Computed values

Q: What does SG4 give for Ta₅W₂ (C2/m) ((001)-plane biaxial strain: -1.5%)?
A: The density of states within about 0.2 eV of the Fermi level is 0.906 states/eV per atom.

Task: estimate the rev-vdW-DF2 result for CdMg₂O₆Sn₃ (Cm).
Answer: hole mass (harmonic mean over directions) 0.813 m_e